First-principles data

Task: estimate the PBE0@PBE result for a sheet of InGaTe2 (remark: doubtful).
Answer: electron affinity 3.53 eV

Q: What does PBE0@PBE give for Ga5AlP3As3 [Pm] (under biaxial strain of +3.6% in the (010) plane)?
A: The calculated band gap is 1.68 eV.

Q: What does vdW-DF-C09 give for MgGeN2 [R-3m]?
A: The elastic Debye temperature is 829.7 K.

Task: estimate the HSE06 hybrid DFT result for a 2D sheet of HfVSe2Te2 (uniaxial strain εxx = +2%, x ∥ shortest lattice vector).
Answer: largest spin moment on one atom 1.885 μB